## ScSr<sub>2</sub>SbO<sub>6</sub> (space group I4/m), Ca on the Sr site (Ca<sub>Sr</sub>), 1 out of 8
DD-r2SCANH results
computed largest energy gap near the Fermi level: 6.944 eV
computed energy of the lowest unoccupied state relative to the highest occupied state: 6.944 eV

## intermetallic MgAg<sub>6</sub>Bi (space group P-6m2), Cd on the Ag site (Cd<sub>Ag</sub>) (site 2 of 2), 1 out of 18
DFT (r2SCAN) results
D(E) averaged from about 0.4 eV below to about 0.4 eV above E<sub>F</sub>: 0.316 states/eV per atom

## intermetallic Ti<sub>3</sub>TaIn<sub>2</sub> (110) surface (space group P4/mmm), 7.0 Å slab
DFT (r2SCAN) results
work function φ: 4.41 eV

## D022 InPd<sub>3</sub>, Sb on the Pd site (Sb<sub>Pd</sub>) (site 2 of 2), 4.17% Sb-doped
hybrid DFT (HSE06) results
D(E) averaged from about 0.4 eV below to about 0.4 eV above E<sub>F</sub>: 0.293 states/eV per atom

## intermetallic Mg<sub>4</sub>PdBi (space group C2/c)
DFT-PBEsol results
ΔE<sub>f</sub>: -0.34 eV atom⁻¹

## W<sub>3</sub>P<sub>2</sub>N (space group P-62c)
DFT (r2SCAN) results
density: 13.16 g/cm^3
average nearest-neighbor distance: 2.371 Å
lattice parameter a: 5.425 Å
cell length c: 6.214 Å
avg. distance from N to its 6 NNs: 2.357 Å
avg. distance from P to its 6 NNs: 2.399 Å

## alpha-triniobium octabromide, two-dimensional crystal, 1L nanosheet
HSE06+D3(BJ) results
work function φ: 4.50 eV

## intermetallic YCuPb (10-10) surface (space group P6<sub>3</sub>mc), 7.9 Å slab
DFT (r2SCAN) results
D(E) averaged from about 0.2 eV below to about 0.2 eV above E<sub>F</sub>: 0.522 states/eV per atom

## intermetallic Ta<sub>4</sub>Mo<sub>5</sub> (space group I4/mmm), Nb on the Ta site (Nb<sub>Ta</sub>), 1 out of 12
DFT-PBEsol results
ΔE<sub>sub</sub>: 0.07 eV

## Cd<sub>2</sub>OSe (100) surface (space group Pnma), 6.0 Å slab
PBEsol+D3 results
conduction band minimum below the vacuum level: 4.59 eV

## PdTeO3 (space group C2/m)
r2SCAN+rVV10 results
computed E<sub>gap</sub>: 1.30 eV

## Cd<sub>3</sub>SSe<sub>2</sub> (10-10) surface (space group P6<sub>3</sub>mc), 3.7 Å slab
hybrid DFT (HSE06) results
computed direct gap E<sub>g</sub>,dir: 2.641 eV

## ZnPbSeTe, Tl on the Pb site (Tl<sub>Pb</sub>) in a sheet, 1 out of 9
DFT (r2SCAN) results
lattice parameter a: 4.265 Å
distance between the outermost atomic planes: 5.055 Å
mean distance between the dopant and its 4 nearest neighbours: 2.826 Å
ΔA<sub>atom</sub>/A<sub>atom</sub>: -0.040 %

## TaMo7Ga4C4 (space group C2/m), close pair
HSE12s results
D(E) averaged from about 0.4 eV below to about 0.4 eV above E<sub>F</sub>: 0.462 states/eV per atom

## Tl<sub>2</sub>S<sub>2</sub>Te (space group Cmc2<sub>1</sub>)
DFT (r2SCAN) results
conduction-band effective mass: 0.26 m_e

## gold copper indium antimonide Au<sub>7</sub>CuIn<sub>2</sub>Sb<sub>2</sub> (space group C2/m), neutral Au-on-In antisite defect (Au<sub>In</sub>), cell size N<sub>atoms</sub> = 24
DFT (r2SCAN) results
D(E) averaged from about 0.4 eV below to about 0.4 eV above E<sub>F</sub>: 0.402 states/eV per atom

## RuRhCoNi2 (space group Cm)
DFT (r2SCAN) results
ΔE<sub>f</sub>: 0.09 eV atom⁻¹

## intermetallic Zr<sub>2</sub>Sn (100) surface (space group P4/nmm), 6.1 Å slab
DFT-PBEsol results
computed E<sub>gap</sub>: 0.00 eV

## Al<sub>2</sub>GaAsSb<sub>2</sub> (space group P3m1), Zn on the Al site (Zn<sub>Al</sub>) (site 1 of 4), 1 out of 16
PET-OMat-S (machine-learned potential) results
ΔE<sub>sub</sub>: 0.52 eV

## AgRhP<sub>2</sub>O<sub>8</sub> (space group C2/m), neutral O-site vacancy (V<sub>O</sub>) (site 2 of 3), cell size N<sub>atoms</sub> = 36
DFT-PBEsol results
D(E) averaged from about 0.4 eV below to about 0.4 eV above E<sub>F</sub>: 0.470 states/eV per atom
spin polarisation of the electronic states near the Fermi level: -0.48 %
total spin magnetic moment of the cell: 0.172 Bohr magnetons
maximum local spin moment: 0.074 Bohr magnetons

## Y3Ru2Ni (space group P4/mmm), (101) surface, 9.6 Å film
DFT (LDA) results
remark: doubtful: it includes the strain energy of another functional's geometry
surface energy σ: 1.89 J/m^2

## Zr<sub>6</sub>BSb<sub>2</sub> (space group P-62m)
PET-OMat-S (machine-learned potential) results
mean atomic volume: 20.7 Å^3/atom

## CdZn<sub>4</sub>S<sub>4</sub>Se (space group I-4)
DFT-PBEsol results
mixing energy relative to Cd<sub>5</sub>S<sub>4</sub>Se and Zn<sub>5</sub>S<sub>4</sub>Se in the I-4 structure: 4.177 meV/atom
harmonic mean of the directional hole effective masses: 0.314 m_e

## CrSnO4 (space group I-4m2), (100) surface, 3.8 Å film
DFT-PBEsol results
D(E) averaged from about 0.2 eV below to about 0.2 eV above E<sub>F</sub>: 0.514 states/eV per atom
spin polarisation of the electronic states near the Fermi level: 100 %
maximum local spin moment: 1.534 Bohr magnetons

## Ba2Ir2SO3 (space group Pm)
MACE-MPA-0 (machine-learned potential) results
ω<sub>max</sub>(Γ) of the simulation cell: 454.0 1/cm

## K<sub>6</sub>O<sub>2</sub>Se (11-20) surface (space group P-31m), 6.9 Å slab
HISS+SOC results
conduction band minimum below the vacuum level: 0.87 eV

## potassium sodium copper phosphide K<sub>3</sub>NaCu<sub>2</sub>P<sub>2</sub> (space group Pm), Ba on the K site (Ba<sub>K</sub>) (site 2 of 3), 1 out of 12
DFT-PBEsol results
ΔE<sub>sub</sub>: -0.22 eV

## ThSi2-type yttrium disilicide (110) surface (space group I4<sub>1</sub>/amd), 8.3 Å slab
rev-vdW-DF2 results
work function φ: 4.06 eV
measured: YSi2 (phase not stated): work function = 3.26 eV

## yttrium lutetium scandium oxide Y<sub>2</sub>LuScO<sub>6</sub> (space group P2<sub>1</sub>/c), (010) face, 8.2 Å slab
hybrid DFT (HSE06) results
computed E<sub>gap</sub>: 4.68 eV

## MgSiTe₄Tl₂ (space group I4̄2m)
DFT (LDA) results
ΔE<sub>f</sub>: -0.34 eV atom⁻¹

## SnIrPtO6 (space group Cm)
TASK results
net spin moment: 0.11 μB per atom

## Nb12MoAl3 (space group Pmmm), neutral Al vacancy (site 1 of 2), 32-atom cell
DFT (r2SCAN) results
average displacement of first-nearest-neighbor atoms away from the defect site: 0.023 Å
largest displacement of a host atom: 0.051 Å